Simulation summary

Within r2SCAN meta-GGA, the (010) surface of Mn5Ir (Cmmm) (ending in 2 Mn over MnIr) is found to have a vertical relaxation of surface manganese (negative towards the centre of the slab) of -0.01 Å.

Within r2SCAN with HSE06 band edges, MgCN₂ (P6₃/mmc) (remark: only lower bounds) is found to have a p-type Fermi-level pinning energy relative to the valence band maximum of 1.23 eV and an n-type Fermi-level limit below the conduction band edge of 0.69 eV.